Calculated properties

PW6B95-D3(BJ)//ωB97X-D3(BJ) run on gas-phase ligand exchange between TaCl₅ and In(CH₃)₃ to form Ta(CH₃)Cl₄ and In(CH₃)₂Cl (remark: not checked against measurements) finished: heat of reaction ΔH at 298 K = -33.0 kJ mol⁻¹